Simulation summary

InGaP2 (space group No. 8), at 1 GPa / DFT-PBEsol / distance from Ga to its farthest first-shell neighbor: 2.377 Å / volume change: -1.282 %
Ga2AlB2N5 (space group No. 44), (001) plane strained biaxially by -1.2% / rVV10 / distance from Ga to its farthest first-shell neighbor: 1.945 Å / strain perpendicular to the (001) plane: 0.862 %
Ni2GaAs (space group No. 26) / DFT-PBE / distance from Ga to its farthest first-shell neighbor: 2.551 Å
In7GaTe4Se4 (space group No. 6), -2% strain applied along the [100] axis / r²SCAN+D3(BJ) / distance from Ga to its farthest first-shell neighbor: 2.637 Å / ⟨ε⊥⟩: 0.582 %
GaAlO3 (space group No. 8), (100) plane strained biaxially by -0.75% / DFT-PBEsol / distance from Ga to its farthest first-shell neighbor: 2.048 Å / strain perpendicular to the (100) plane: 0.912 %
Ga2AlAs3 (space group Imm2), -0.8% uniaxial strain along [010] / DFT-PBE / distance from Ga to its farthest first-shell neighbor: 2.490 Å / ⟨ε⊥⟩: 0.181 %
Ga5AlP6 (space group Cm), +2% biaxial strain in the (001) plane / DFT-PBEsol / distance from Ga to its farthest first-shell neighbor: 2.389 Å / strain perpendicular to the (001) plane: -0.922 %
ScGa3Al2N6 (space group No. 8), -0.75% strain applied along the [100] axis / DFT-PBE / distance from Ga to its farthest first-shell neighbor: 2.013 Å / ⟨ε⊥⟩: 0.197 %
Nb5Ga13 (space group No. 65), -3% strain applied along the [001] axis / DFT-PBE / distance from Ga to its farthest first-shell neighbor: 3.251 Å / ⟨ε⊥⟩: 1.055 %
YSc4GaN6 (space group No. 65), (010) plane strained biaxially by +0.8% / DFT-r2SCAN / distance from Ga to its farthest first-shell neighbor: 2.299 Å / strain perpendicular to the (010) plane: -0.517 %
InGaO3 (space group No. 8), +3% strain applied along the [010] axis / DFT-PBEsol / distance from Ga to its farthest first-shell neighbor: 2.121 Å / ⟨ε⊥⟩: -0.776 %
TlGaSe2 (space group No. 23), +2% strain applied along the [010] axis / DFT-PBE / distance from Ga to its farthest first-shell neighbor: 4.061 Å / ⟨ε⊥⟩: -0.591 %
GaAl2Sb2As (space group No. 44), (001) plane strained biaxially by +0.5% / DFT-r2SCAN / distance from Ga to its farthest first-shell neighbor: 2.656 Å / strain perpendicular to the (001) plane: -0.469 %
Ga4Al2N3P3 (space group No. 8), (100) plane strained biaxially by -1.5% / DFT-PBEsol / distance from Ga to its farthest first-shell neighbor: 2.357 Å / strain perpendicular to the (100) plane: 1.254 %
In5Ga3Se5S3 (space group Pm), +2% biaxial strain in the (001) plane / r²SCAN+D3(BJ) / distance from Ga to its farthest first-shell neighbor: 2.629 Å / strain perpendicular to the (001) plane: -1.424 %
Ga (space group Cmce), -1% uniaxial strain along [010] / DFT-PBEsol / distance from Ga to its farthest first-shell neighbor: 2.793 Å / ⟨ε⊥⟩: 0.282 %
GaAlN2 (space group No. 8), (010) plane strained biaxially by -2% / DFT-PBE / distance from Ga to its farthest first-shell neighbor: 1.954 Å / strain perpendicular to the (010) plane: 1.323 %
InGa3Al2N6 (space group No. 8), (001) plane strained biaxially by -1% / DFT-PBE / distance from Ga to its farthest first-shell neighbor: 2.016 Å / strain perpendicular to the (001) plane: 0.745 %
Ga5Al3N8 (space group No. 8), -1% strain applied along the [001] axis / DFT-PBEsol / distance from Ga to its farthest first-shell neighbor: 1.961 Å / ⟨ε⊥⟩: 0.282 %
InGaAlSb3 (space group No. 44) / DFT-PBEsol / distance from Ga to its farthest first-shell neighbor: 2.674 Å
In2GaPAs2 (space group No. 8), (001) plane strained biaxially by +1% / DFT-PBEsol / distance from Ga to its farthest first-shell neighbor: 2.494 Å / strain perpendicular to the (001) plane: -0.850 %
Ga2Al3Sb5 (space group No. 44), (100) plane strained biaxially by -0.75% / DFT-r2SCAN / distance from Ga to its farthest first-shell neighbor: 2.660 Å / strain perpendicular to the (100) plane: 0.443 %
CuGaSSe (space group No. 9) / DFT-PBEsol / distance from Ga to its farthest first-shell neighbor: 2.421 Å
Na9Ga4 (space group No. 63), (001) plane strained biaxially by -1.5% / DFT-r2SCAN / distance from Ga to its farthest first-shell neighbor: 2.476 Å / strain perpendicular to the (001) plane: 0.349 %
Ga3Al3NP5 (space group No. 8), +1% strain applied along the [010] axis / DFT-PBE / distance from Ga to its farthest first-shell neighbor: 2.426 Å / ⟨ε⊥⟩: -0.221 %
InGaSe2 (space group No. 23) / DFT-PBEsol / distance from Ga to its farthest first-shell neighbor: 3.375 Å
YGa2N3 (space group Cm), at 5 GPa / DFT-PBEsol / distance from Ga to its farthest first-shell neighbor: 2.056 Å / volume change: -3.347 %
GaTaO4 (space group Cmc21), -2% biaxial strain in the (010) plane / DFT-PBE / distance from Ga to its farthest first-shell neighbor: 2.100 Å / strain perpendicular to the (010) plane: 1.950 %
TiNbGa2 (space group Pmmm) / DFT (LDA) / distance from Ga to its farthest first-shell neighbor: 2.833 Å
Ga2Al3 (space group C2/m), -2.4% biaxial strain in the (001) plane / DFT-PBE / distance from Ga to its farthest first-shell neighbor: 3.025 Å / strain perpendicular to the (001) plane: 3.343 %
GaInPSb (space group No. 25), (001) plane strained biaxially by +2% / DFT-PBE / distance from Ga to its farthest first-shell neighbor: 2.676 Å / strain perpendicular to the (001) plane: -1.858 %
CsGaS2-mC16, (001) plane strained biaxially by +2.4% / DFT-PBE / distance from Ga to its farthest first-shell neighbor: 2.328 Å / strain perpendicular to the (001) plane: -1.243 %